{"compound": "Ge₂MnSe₄", "space_group": "R3̄m", "system": "at a pressure of 3 GPa", "method": "r2SCAN+rVV10", "average volume per atom [Å³/atom]": 20.6}